(001)-oriented polar orthorhombic Hf0.5Zr0.5O2 (space group Pca2_1) between short-circuited (110)-oriented molybdenum electrodes, 8 cation planes thick, ordered alloy, bcc Mo strained to fit the film, abrupt single-domain model, polarization counted from cubic fluorite, with 1/2 O removed and 1/2 F added for each outermost cation at its top interface, polarized toward the top interface by r²SCAN+rVV10 (remark: not checked against measurements) => top-contact Schottky barrier for electrons minus that of the stoichiometric contact 0.15 eV